Simulation summary

With r2SCAN+rVV10 with HSE06 band edges, we obtain for R-3m Ca2PI(0001) on P63/mmc BN(0001) a ΔEv (film relative to the substrate) of 1.26 eV and a ΔEc (film relative to the substrate) of -1.93 eV.